## the reaction Ni(iPr-amd)* → Ni* + iPr-amd* on Al-terminated Ni2Al3(10-11), iPr-amd: N,N'-diisopropylacetamidinate
harmonic transition-state theory on rev-vdW-DF2 results
remark: this method missed its lab check on barriers
log10 kf(200 °C) in s⁻¹: 2.2
log10 kf(300 °C) in s⁻¹: 4.1
log10 kf(400 °C) in s⁻¹: 5.4
log10 of the site-normalized backward rate constant in s⁻¹ at unit coverages, 300 °C: 2.7

## reaction Pt(CH2CHCH2)2* → Pt(CH2CHCH2)(CH2CHCH)* + H* on Si-terminated PtSi(011) (axes b < a < c) precovered with 3.8 N(CH3)2 per nm², simulation cell of 1.58 nm² in the surface plane
harmonic transition-state theory on RPBE//rev-vdW-DF2 results
remark: may be too fast, as any rise to the separated fragments isn't counted; the reactant is unbound in this method, so this means little
log10 kf(200 °C) in s⁻¹: -2.0
log10 kf(300 °C) in s⁻¹: 0.6
log10 kf(400 °C) in s⁻¹: 2.4

## the reaction Si3H8* → SiH3SiH2SiH2* + H* on Si-terminated tetragonal WSi2(112) precovered with 9.6 Si per nm², 1.24 nm² cell
harmonic transition-state theory on rev-vdW-DF2 results
remark: this method missed its lab check on clean surfaces' barriers
log10 kf(200 °C) in s⁻¹: 8.3
log10 kf(300 °C) in s⁻¹: 8.9
log10 kf(400 °C) in s⁻¹: 9.4
log10 of the reactive sticking coefficient at 300 °C: -1.2

## the reaction Si3H8* → SiH3SiH2SiH2* + H* on Ni/Si-terminated NiSi(111) precovered with 1.9 (Cp) per nm², 1.54 nm² cell
harmonic transition-state theory on RPBE//rev-vdW-DF2 results
remark: getting through the layer probably has a higher barrier; the reactant is unbound in this method, so this means little
log10 kf(200 °C) in s⁻¹: 9.8
log10 kf(300 °C) in s⁻¹: 10.1
log10 kf(400 °C) in s⁻¹: 10.3

## surface reaction CH3OH(ads) + I(ads) → CH3O(ads) + HI(ads) on Mo(110) bearing 5.3 preadsorbed I per nm², simulation cell of 1.12 nm² in the surface plane
harmonic transition-state theory on rev-vdW-DF2 results
remark: this method missed its lab check on clean surfaces' barriers; the layer rearranges into a higher form than its reference, and a lower one may exist
200 °C forward rate constant per site at unit coverages, log10(k/s⁻¹): -0.6
300 °C forward rate constant per site at unit coverages, log10(k/s⁻¹): 1.7
400 °C forward rate constant per site at unit coverages, log10(k/s⁻¹): 3.3
log10 of the site-normalized backward rate constant in s⁻¹ at unit coverages, 300 °C: 6.7

## elementary reaction *Al(Me-amd)(CH3)2 → *Al(Me-amd)(CH3) + *CH3 on RuAl(110) (Al/Ru termination), Me-amd: N,N'-dimethylacetamidinate
harmonic transition-state theory on r2SCAN+rVV10//rev-vdW-DF2 results
remark: the same calculation in rev-vdW-DF2 missed its lab check on barriers; the slab's lower magnetic state isn't used
log10 kf(200 °C) in s⁻¹: 10.1
log10 kf(300 °C) in s⁻¹: 10.6
log10 kf(400 °C) in s⁻¹: 10.9
log10 of the site-normalized backward rate constant in s⁻¹ at unit coverages, 300 °C: 6.2
log10 of the reactive sticking coefficient at 300 °C: 0.0

## reaction Ir(MeCp)(cod)* → Ir(cod)* + (MeCp)* on Ir(111) precovered with 3.7 NH per nm², 1.61 nm² cell, cod: 1,5-cyclooctadiene
harmonic transition-state theory on rev-vdW-DF2 results
remark: this method missed its lab check on clean surfaces' barriers; the layer has a lower arrangement that the search missed; the barrier may be too high, as the path starts above the reactants' lowest state; the search may have missed a lower arrangement of the layer; the saddle is mainly another motion than the bond's breaking; may be too fast, as any rise to the separated fragments isn't counted
log10 kf(200 °C) in s⁻¹: -2.4
log10 kf(300 °C) in s⁻¹: 0.3
log10 kf(400 °C) in s⁻¹: 2.2
log10(reaction probability per collision from the gas) at 300 °C, site blocking by the layer ignored: -8.7

## the reaction (CH3)2NNH2* → N(CH3)2* + NH2* on Ru(0001) precovered with 1.9 (MeCp) per nm², 1.59 nm² cell
harmonic transition-state theory on rev-vdW-DF2 results
remark: this method missed its lab check on clean surfaces' barriers; may be too fast, as any rise to the separated fragments isn't counted
log10 kf(200 °C) in s⁻¹: 10.5
log10 kf(300 °C) in s⁻¹: 11.0
log10 kf(400 °C) in s⁻¹: 11.4

## the reaction Hf(NH)F4* → HfF4* + NH* on Hf/N-terminated HfN(100)
harmonic transition-state theory on optB88-vdW//rev-vdW-DF2 results
remark: the same calculation in rev-vdW-DF2 missed its lab check on barriers
log10 kf(200 °C) in s⁻¹: -11.9
log10 kf(300 °C) in s⁻¹: -7.6
log10 kf(400 °C) in s⁻¹: -4.6
log10 of the site-normalized backward rate constant in s⁻¹ at unit coverages, 300 °C: 8.6

## reaction H2* + Br* → HBr* + H* on Si/Ti-terminated C54-TiSi2(131) (axes a < b < c)
harmonic transition-state theory on rev-vdW-DF2 results
remark: this method missed its lab check on barriers; DFT didn't follow the whole path
200 °C forward rate constant per site at unit coverages, log10(k/s⁻¹): -4.7
300 °C forward rate constant per site at unit coverages, log10(k/s⁻¹): -1.7
400 °C forward rate constant per site at unit coverages, log10(k/s⁻¹): 0.4
log10 of the site-normalized backward rate constant in s⁻¹ at unit coverages, 300 °C: 12.2

## formation of Al(CH3)2* and Cl* from Al(CH3)2Cl* on the Al/Rh-terminated RhAl(110) slab with Al preadsorbed at an areal density of 15.8 nm⁻², simulation cell of 1.01 nm² in the surface plane
harmonic transition-state theory on optB88-vdW//rev-vdW-DF2 results
remark: the same calculation in rev-vdW-DF2 missed its lab check on clean surfaces' barriers; the surface itself rearranges; may be too fast, as any rise to the separated fragments isn't counted
log10 kf(200 °C) in s⁻¹: 10.5
log10 kf(300 °C) in s⁻¹: 11.0
log10 kf(400 °C) in s⁻¹: 11.3
log10 of the reactive sticking coefficient at 300 °C: 0.0

## HF(ads) → F(ads) + H(ads) on TaSi2(10-12) (Si termination) with 19.6 F nm⁻² preadsorbed, simulation cell of 1.53 nm² in the surface plane
harmonic transition-state theory on optB88-vdW//rev-vdW-DF2 results
remark: the same calculation in rev-vdW-DF2 missed its lab check on clean surfaces' barriers; the surface itself rearranges; the layer rearranges into a lower form than its reference; the layer has a lower arrangement that the search missed; counts from the reactant's rearranged layer; the top may be too high, as its layer is in a higher form than the reactant's; may include a further rebuilding of the surface; a lower path, on which other bonds change too, may exist
log10 kf(200 °C) in s⁻¹: -8.3
log10 kf(300 °C) in s⁻¹: -4.6
log10 kf(400 °C) in s⁻¹: -2.0